Simulation summary

Eu3Pd4As4 [Pmmm], (001) surface, ending in half a plane of Eu over As / r²SCAN / local magnetic moment of the topmost Eu atoms 6.79 μ_B
Ti3P [P42/n], (001) surface, ending in Ti (out of TiP) over P (out of TiP) and Ti / r²SCAN / local magnetic moment of the topmost Ti atoms 0.50 μ_B